Computed values

NiRhTe₄ (C2/m, No. 12), (1 0 0)-oriented surface by r2SCAN → meta-GGA (r2SCAN) adsorption energy for *H 0.37 eV, meta-GGA (r2SCAN) adsorption energy for *O 1.63 eV, r²SCAN adsorption energy difference ΔE_H* − ΔE_O* -1.26 eV
MgMnTi2O6 (R3) by r2SCAN+U → degree of elongation of the equilibrium particle shape 1
BiSb3Te6 (R-3m) by r2SCAN+rVV10 → vacuum potential step across an isolated monolayer 0.00 eV
Pd13B2 (P-1), (010) surface by r2SCAN → WF 4.67 eV
Gd₂Mo₄O₁₅ (P1̄, No. 2), (1 1̄ 0)-oriented surface by r2SCAN+U → adsorption energy of H₂O at a cation site -0.97 eV, adsorption energy of NH₃ at a cation site -1.06 eV, adsorption energy difference (H₂O minus NH₃) at a metal or metalloid cation site 0.09 eV
BaNd2Mn2O7 (I4/mmm) by r2SCAN → density 6.90 g/cm³, E_hull (compound itself excluded from the hull) 5 meV atom⁻¹, density of states at the Fermi energy 0.08 per eV per atom
TiSiO₃ (C2/m, No. 12) by r2SCAN+U+rVV10 → shear modulus 56 GPa, elastic modulus (E) 148 GPa
Sc₂Pt₃Si₅ (Ibam, No. 72), (1 0 1)-oriented surface by r2SCAN (remark: on (101), C next to Pt and Sc, H to Pt) → final-state energy for CH₄ dissociation onto adjacent sites (r2SCAN) 0.64 eV
Ag₃ZnAl₂ (Pmmn, No. 59) by r2SCAN+rVV10 → degree of elongation of the equilibrium particle shape 1.22, ECS flatness 1.01, area fraction of the dominant facet family in the Wulff shape 32 %, average surface energy γ_avg of the Wulff particle 1.129 J/m², 5 nm particle formation energy 0.106 eV atom⁻¹, Wulff crystal sphericity 0.92
Ag₂AuBr₆ (P2₁/c, No. 14) by r2SCAN → density 5.47 g/cm³, E_hull (compound itself excluded from the hull) 17 meV atom⁻¹, atomisation energy per atom 2.21 eV atom⁻¹, density of states at the Fermi energy 0.33 per eV per atom
NaAg₅In (I4̄m2, No. 119), (1 1 0)-oriented surface, sites: 2 by RPA, on RPBE's structures (remark: relaxed again to a volume 9% larger than its try's) → CO adsorption energy E_ads calculated within the random-phase approximation (RPA) -0.16 eV
Sc₂Zr₃N₄ (P3̄m1, No. 164) by r2SCAN+rVV10 (remark: the magnetic order is undecided) → maximum atomic magnetic moment μ_max 0.06 μB, magnetic polarization J 0.04 T, magnitude of the spin polarization at the Fermi level 31 %
Sr8BeMn3Ge8O4S24 (I-4) by r2SCAN → density 3.42 g/cm³, E_hull (compound itself excluded from the hull) 19 meV atom⁻¹, atomisation energy per atom 4.41 eV atom⁻¹
Ba₃Te₄O₁₁ (P1̄, No. 2) by HSE06 → calculated Eg^dir 4.53 eV, calculated band-gap energy (incl. SOC) 4.51 eV, density 5.32 g/cm³, E_hull (compound itself excluded from the hull) -21 meV atom⁻¹
Pd₄Te₃Cl₄ (P1̄, No. 2) by HSE06+D3 → E_f -0.56 eV atom⁻¹
BaCu₂GeTe₄ (Ama2, No. 40) by HSE06 → calculated Eg^dir 0.48 eV, calculated band-gap energy (incl. SOC) 0.19 eV
bismite (Bi₂O₃) by HSE06 → calculated Eg^dir 3.51 eV, calculated band-gap energy (incl. SOC) 2.98 eV [lab value: band gap = 2.8 eV (α, monoclinic); Bi2O3 (β, tetragonal, P-421c): band gap = 2.58 eV]
CaZn₁₅Ge₁₆O₄₈ (R3, No. 146) by r2SCANh → magnetization M 0.00 μB/atom
RhPdB (P2₁/m, No. 11) by r2SCAN+rVV10 → magnetization M 0.00 μB/atom
SrWO₄ (P2₁/c, No. 14) by r2SCAN+rVV10 → shear modulus 37 GPa, elastic modulus (E) 94 GPa
VMn (Pm3̄m, No. 221), (1 1 0)-oriented surface by r2SCAN → WF 4.51 eV
Mg₃BN₃ (P4/mmm, No. 123), Li_Mg center by the study of a defect (r2SCAN, against HSE06's band edges, with one trapped carrier's self-interaction removed) → defect formation energy at mid-gap under the most favorable growth conditions 0.48 eV
chalcopyrite CuGaTe₂, (1 1 0)-oriented surface by HSE06, as a correction to r2SCAN → HSE06 ionization potential of the most stable surface 5.16 eV, HSE06 electron affinity 3.84 eV
RbScO2 (R-3m) by the study of doping limits (r2SCAN, against HSE06's band edges) → n-type dopability limit below the conduction-band minimum (CBM) 1.83 eV, p-type doping limit above the VBM 0.53 eV
YSb₃Te₆ (R3̄m, No. 166), non-spin-polarized by r2SCAN+rVV10 → cell volume per atom 33.3 A^3/atom
CaRu₂Al₂B (P4/mmm, No. 123) by PBEsol → cell volume per atom 15.9 A^3/atom
Zr₆CoGa₂ (P6̄2m, No. 189) by r2SCAN (remark: the magnetic order is undecided) → magnetization M 0.14 μB/atom
VCr₃Ga₂C₂ (P3m1, No. 156) by r2SCAN → cell volume per atom 11.5 A^3/atom
Sc₄HfN₅ (I4/mmm, No. 139), (1 1 0)-oriented surface by r2SCAN → WF 2.29 eV
BaSrZrSnO₆ (F4̄3m, No. 216) by HSE06 → calculated energy gap 6.11 eV
CuAu-ordered Ga₂SbAs (P4̄m2, No. 115), (1 1 2)-oriented surface by the study of adsorption in HSE06+D4 (starting from r2SCAN's structures) → energy of adsorption of hydrogen from D4-corrected HSE06 0.57 eV
Li₈AgTa₇O₂₄ (P1, No. 1) by r2SCAN (remark: the magnetic order is undecided) → magnetization M 0.05 μB/atom